| compound | space group | case | method | calculated bandgap energy [eV] |
|---|---|---|---|---|
| PdAl4Si(110) slab | I4_1/amd, no. 141 | thickness t = 10.5 Å | r²SCAN+SOC | 0.0 |
| Cu2SnS3(010) slab | Fdd2, no. 43 | thickness t = 11.4 Å | HISS | 1.4 |
| V5MnRu4(110) slab | P4/mmm, no. 123 | thickness t = 8.3 Å | r²SCAN+rVV10 | 0.0 |
| SrCaMg2Zn2Ge4 | C222, no. 21 | - | vdW-DF-C09 | 0.0 |
| Ga5PSb4(010) slab | Imm2, no. 44 | thickness t = 10.6 Å | LDA | 0.4 |
| RuFeRhGa(110) slab | F-43m, no. 216 | thickness t = 6.3 Å | HSE06 | 0.0 |
| Pt6Ni5P | Immm, no. 71 | - | HSE06 | 0.0 |
| Pd3Al(101) slab | I4/mcm, no. 140 | thickness t = 8.9 Å | PBEsol | 0.0 |